Computed values

According to HSE06, Ni6Pt2Ge3Si5 (Pm, no. 6) has a D(E) averaged from about 0.4 eV below to about 0.4 eV above EF of 0.237 states/eV per atom.
According to PBEsol, a (1 1 0) slab of cubic BiRb3 (Fm-3m, no. 225) (t_film = 9.5 Å) has a surface energy of 0.24 J/m2.
According to PBEsol+D3(BJ), a Mg substitutional on Na in NaSeAsS (Cc, no. 9) (1 of 8 replaced) has a calculated E_LUMO − E_HOMO of 0.000 eV.
At the SOGGA level, intermetallic Hf2MoPt (Fm-3m, no. 225) shows a D(E) averaged from about 0.4 eV below to about 0.4 eV above EF of 0.420 states/eV per atom.
At the PBEsol+U level, a (1 1 0) slab of CuAsO4 (I41md, no. 109) (t_film = 6.7 Å) (remark: doubtful: it includes the strain energy of another functional's geometry) shows a surface energy of 0.39 J/m2.
According to PBEsol, a (0 1 0) slab of double perovskite NbScSr2O6 (P21/c, no. 14) (t_film = 8.5 Å) has an electron affinity of 3.08 eV.
According to HSE06, Ag2Cu2TeO6 (C2/m) (remark: not the ground state) has a largest local magnetic moment (spin contribution) of 0.758 Bohr magnetons.
At the PBEsol+D3(BJ) level, an In substitutional on Zn (site 1 of 2) in magnesium zinc oxide (Mg4Zn3O7) (R-3m, no. 166) (11.1% In doping) (remark: doubtful) shows a net μ_spin per cell of 0.198 Bohr magnetons and a largest local magnetic moment (spin contribution) of 0.022 Bohr magnetons.
According to rVV10, Ge substituting for In (site 1 of 2) in In3Te4 (R-3m) (1 in 12) has a D(E) averaged from about 0.4 eV below to about 0.4 eV above EF of 0.329 states/eV per atom.
According to LDA, Ga4Si2TeSe (I-4, no. 82) has a calculated energy band gap of 0.57 eV.
At the mTASK level, intermetallic Mg3Zn8Ga (Cm, no. 8) shows a D(E) averaged from about 0.4 eV below to about 0.4 eV above EF of 0.235 states/eV per atom.
According to Stillinger-Weber (force field), cadmium zinc sulfide (CdZnS2) (P-4m2, no. 115) has an atomic volume of 22.2 Å^3/atom.
According to r²SCAN, MoNa2Cl5F (Cm, no. 8) has a mean shortest distance from F to any other atom of 1.998 Å and a mean shortest distance from Cl to any other atom of 2.383 Å.
According to r²SCAN, a Cu substitutional on Cr in intermetallic Cr2Ir (Fd-3m, no. 227) (1 of 16 replaced) has a lattice parameter along the a axis of 6.634 Å, an average nearest-neighbor distance at the 6-coordinate dopant site of 2.378 Å and a ΔV/V (per-atom volumes) of 0.161 %.
At the MS0 level, a (0 0 1) slab of hafnium vanadium germanide (HfVGe) (P4/nmm, no. 129) (t_film = 14.4 Å) shows a work function Φ of 2.77 eV.
According to MACE-MPA-0 (machine-learned potential), Au substituting for Cu in CoCu2Al4 (C2/m) (1 in 10) has a substitution energy of -0.26 eV.
According to LDA, a Li substitutional on Pd (next to 11 Ag and 1 Pd) in intermetallic Pd3Ag13 (Amm2, no. 38) (1 of 6 replaced) (remark: doubtful: it includes the strain energy of another functional's geometry) has a substitution energy of -0.37 eV.
At the r²SCAN level, a S substitutional on C in zirconium carbide (Zr2C) (C2/m, no. 12) (1 of 12 replaced) shows a D(E) averaged from about 0.4 eV below to about 0.4 eV above EF of 0.580 states/eV per atom.
At the HSE06+D3(BJ) level, a Br substitutional on Se (next to 3 W) in WTaS2Se2 (R3m, no. 160) (1 of 8 replaced) shows a substitution energy of 0.70 eV.
According to HSE06, the (100) surface of Ni4Au3 (I4/mmm) (6.9 Å film) (remark: doubtful) has a work function Φ of 4.59 eV.
According to sX-LDA, Zn2Hg4Se3Te3 (P3m1, no. 156) has a calculated E_LUMO − E_HOMO of 0.000 eV.
According to PBEsol, a (10-11) slab of dysprosium gold aluminum silicide (Dy2AuAl6Si4) (R-3m, no. 166) (t_film = 3.6 Å) (remark: not the ground state) has a D(E) averaged from about 0.2 eV below to about 0.2 eV above EF of 1.522 states/eV per atom, a DOS spin polarization near EF of -65.90 % and a largest local magnetic moment (spin contribution) of 4.564 Bohr magnetons.
According to PBEsol+D3(BJ), a (1 0 0) slab of zinc phosphide (ZnP2) (Pna21, no. 33) (t_film = 4.6 Å) has an electron affinity of 3.52 eV.
According to HSE06, TaSmNaKO5 (P4/nmm, no. 129) has a largest local magnetic moment (spin contribution) of 5.002 Bohr magnetons.